CCSD(T)//ωB97X-D3(BJ) predicts that the gas-phase dissociative ionization e⁻ + Ti(MeCp)H3 → TiH3⁺ (rearranged) + MeCp + 2 e⁻ (remark: not checked against measurements; a large triples correction) has a thermodynamic threshold energy at 0 K of 11.53 eV.
ωB97M-V//ωB97X-D3(BJ) predicts that the gas-phase dissociative electron attachment e⁻ + BH(iPr)2 → B(iPr)2 + H⁻ (remark: not checked against measurements) has a thermodynamic threshold energy at 0 K of 3.71 eV.
CCSD(T)//ωB97X-D3(BJ) gives the gas-phase dissociative electron attachment e⁻ + GeCl3(O2CH) → GeCl3⁻ + O2CH (remark: not checked against measurements) a thermodynamic threshold energy at 0 K of 0.21 eV.
ωB97M-V//ωB97X-D3(BJ) predicts that the gas-phase ion-pair formation e⁻ + NbF5(SMe2) → NbF4(SMe2)⁺ + F⁻ + e⁻ (remark: not checked against measurements) has a thermodynamic threshold energy at 0 K of 9.13 eV.
r2SCAN-D4//ωB97X-D3(BJ) predicts that the gas-phase ion-pair formation e⁻ + GeCl3(hfac) → GeCl2(hfac)⁺ + Cl⁻ + e⁻ (hfac: hexafluoroacetylacetonato) (remark: not checked against measurements) has a thermodynamic threshold energy at 0 K of 6.70 eV.
CCSD(T)//ωB97X-D3(BJ) gives the gas-phase dissociative electron attachment e⁻ + InPhCl2 → InPhCl⁻ + Cl (remark: not checked against measurements) a thermodynamic threshold energy at 0 K of 1.46 eV.
B2GP-PLYP-D3(BJ)//ωB97X-D3(BJ) predicts that the gas-phase ion-pair formation e⁻ + BH(iPr)2 → BH(iPr)⁺ (rearranged) + iPr⁻ + e⁻ (remark: not checked against measurements) has a thermodynamic threshold energy at 0 K of 11.02 eV.
PBE0-D3(BJ)//ωB97X-D3(BJ) gives gas-phase DEA of SiCl3(hmds) releasing the bis(trimethylsilyl)amide anion and neutral SiCl3 (hmds: bis(trimethylsilyl)amido) (remark: not checked against measurements) a thermodynamic threshold energy at 0 K of 2.20 eV.